According to r2SCAN+rVV10, a surface W atom (bonded to 10 W, and to Cl of the adsorbate; level with the adsorbate-free surface's top heavy atom; one of 6 alike) beside reacted SOCl2 (split into S (on W), O (on W) and 2 × Cl (on W)) on W(110) (clean surface) (adsorbate coverage of 0.88 per nm²) (remark: other products may be lower) has a shortest W–W bond of 2.66 Å, a longest W–W bond of 3.19 Å and a W–Cl bond length to the adsorbate of 2.58 Å.